DFT results

According to r2SCAN, orthorhombic Ca4Bi6O13 (Amm2) has a NLO coefficient d_powder of 2.90 pm/V, a maximum second-order NLO coefficient d for co-polarized fundamental and SH waves of 5.18 pm/V and a Miller's delta of 0.046 pm/V. At the r2SCAN level, tetragonal distrontium zinc disilicate (P-42_1m) shows a NLO coefficient d_powder of 0.13 pm/V, a maximum second-order NLO coefficient d for co-polarized fundamental and SH waves of 0.18 pm/V and a Miller's delta of 0.021 pm/V. According to r²SCAN+rVV10, orthorhombic antimony sulfide bromide (Pnma) has a NLO coefficient d_powder of 0.00 pm/V and a maximum second-order NLO coefficient d for co-polarized fundamental and SH waves of 0.00 pm/V. According to r2SCAN, barium tetragermanate-type BaSi4O9 (P321) has a NLO coefficient d_powder of 0.30 pm/V, a maximum second-order NLO coefficient d for co-polarized fundamental and SH waves of 0.44 pm/V and a Miller's delta of 0.047 pm/V. At the r2SCAN level, orthorhombic ordered In0.5Al0.5PS4 (P222) shows a NLO coefficient d_powder of 2.36 pm/V, a maximum second-order NLO coefficient d for co-polarized fundamental and SH waves of 3.22 pm/V and a Miller's delta of 0.098 pm/V. According to r2SCAN, tetragonal Ag2BeSnS4 (I-42m) has a NLO coefficient d_powder of 9.63 pm/V, a maximum second-order NLO coefficient d for co-polarized fundamental and SH waves of 13.2 pm/V and a Miller's delta of 0.053 pm/V. According to r2SCAN, monoclinic MgCd2Te3 (Cc) has a NLO coefficient d_powder of 32.0 pm/V, a maximum second-order NLO coefficient d for co-polarized fundamental and SH waves of 44.6 pm/V and a Miller's delta of 0.199 pm/V. At the r2SCAN level, orthorhombic MgAlON (Pca2_1) shows a NLO coefficient d_powder of 1.20 pm/V, a maximum second-order NLO coefficient d for co-polarized fundamental and SH waves of 2.94 pm/V and a Miller's delta of 0.078 pm/V.